GaAs, B<sub>Ga</sub>-V<sub>As</sub> pair, net spin 0 μB at charge +3 and 1 μB at charge +2 / r2SCAN (remark: one charge is never the lowest (negative U); such barriers missed their lab check, and real ones can be far lower) / classical barrier for hole capture at charge state +2 (configuration-coordinate diagram) 0.06 eV
α-Al2O3 in R-3c, F on O's site next to Hf on Al's site, charge -1, spin 1/2, about C1 symmetry, nucleus: Al with 5 O at 1.81 to 2.05 Å, 2.68 Å from the atom with the most spin / r²SCAN on HSE06 geometries (remark: the isotropic part lacks core polarization) / a<sub>iso</sub>(²⁷Al) 248 MHz / ²⁷Al dipolar hyperfine coupling b (A<sub>∥</sub> = a<sub>iso</sub> + 2b) 15.5 MHz
reaction ScBr* + H* → Sc* + HBr* on Sc/Si-terminated ScSi(010) (axes c < a < b) / harmonic transition-state theory on optB88-vdW//rev-vdW-DF2 (remark: the same calculation in rev-vdW-DF2 missed its lab check on barriers; the path's real top is probably higher; a lower minimum lies just before the saddle; only an estimate, as no saddle converged) / lg(k<sub>f</sub>/s⁻¹) at 200 °C, site-normalised, unit coverages -20.2 / lg(k<sub>f</sub>/s⁻¹) at 300 °C, site-normalised, unit coverages -14.1 / lg(k<sub>f</sub>/s⁻¹) at 400 °C, site-normalised, unit coverages -9.9
monoclinic HfO<sub>2</sub>, F<sub>O</sub>-La<sub>Hf</sub> pair, charge 0, on the O site with 3 Hf at 2.04 to 2.14 Å, atom: Hf with 6 O at 2.05 to 2.16 Å and 1 F at 2.17 Å, 2.2 Å from the defect / PBEsol ΔSCF on r²SCAN geometries (remark: such values missed their lab check, which had only other elements; the frozen core may make Hf's shifts 10 to 20% too large) / ΔE<sub>B</sub>(Hf 4f) relative to the perfect crystal 0.31 eV
gaseous InH3(SMe2), name: (dimethyl sulfide)trihydridoindium / binary-encounter-Bethe (BEB) theory on G0W0 levels//ωB97X-D3(BJ) (remark: this method missed its lab check) / peak total electron-impact ionisation cross-section 15.9 Å²
breaking of the In-N bond in a cluster model of InN, In(OH)<sub>2</sub>(H<sub>2</sub>O)-NHIn(OH)<sub>2</sub>(H<sub>2</sub>O), on reaction with HF<sub>2</sub>⁻ in the aqueous phase, 3 further explicit waters, etchant at 1 mol/L, a path on which the metal first binds the new group / LC-ωPBE-D3(BJ)/SMD//B3LYP-D4 (remark: this method missed its lab check; includes the metal's uptake of water; the metal may hold too few waters; forms with a further bridge, which can be much lower, were left out) / G<sub>rel</sub> of the product complex (25 °C, reference: infinitely separated reactants) -62.0 kJ mol⁻¹
the reaction Rh(acac)* + O* → Rh* + CH3C(O)2CHC(CH3)O* on Rh(100), acac: acetylacetonate / rev-vdW-DF2 (remark: this method puts whole depositions too far uphill) / reaction energy for separately adsorbed reactants and products 0.66 eV
the reaction Pt(CH2CHCH2)2* → Pt(CH2CHCH2)* + CH2CHCH2* on Pt(111) / r²SCAN+rVV10//rev-vdW-DF2 (remark: the same calculation in rev-vdW-DF2 missed its lab check) / E<sub>TS</sub> − E<sub>IS</sub>, with the adsorbed reactant as initial state 0.54 eV / TS energy vs. gas-phase reactant -3.30 eV